crystal; space group; system; method; remark; top zone-centre optical mode [cm-1]
InMnVBr6; P312; -; SevenNet-l3i5 (machine-learned potential); without LO-TO splitting; 218
Ga6NP4As; P3m1; -; PET-OMAD-S (machine-learned potential); without LO-TO splitting; 566
Rb3Cl2Br; P-3m1; -; DFT-PBEsol; without LO-TO splitting; 148
Zn2Sb2O7; C2/c; on the lattice of Zn2V2O7; DFT-r2SCAN; without LO-TO splitting; 856
In3Ga2P3As2; Imm2; -1% biaxial strain in the (001) plane; DFT-HSE06; without LO-TO splitting; 356
Ga3Al2P2Bi3; R3m; -; PET-MAD-S 1.6 (machine-learned potential); without LO-TO splitting; 405
Li4TiS4; I-42m; -; DFT-PBEsol; without LO-TO splitting; 499
CeAgGe (cerium silver germanide); P6_3mc; -; PET-OMat-S (machine-learned potential); without LO-TO splitting; 187
Ge3Si5; R3m; on the lattice of Sn3Si5; MACE-MPA-0 (machine-learned potential); without LO-TO splitting; 368
intermetallic Rh4PtAl5; P4/mmm; -; DFT-PBEsol; without LO-TO splitting; 400
intermetallic TaNb4Mo; Cmmm; +1% uniaxial deformation along [100]; PET-OMAD-S (machine-learned potential); without LO-TO splitting; 221
HgCd3SeTe3; R3m; -; DFT-PBEsol; without LO-TO splitting; 180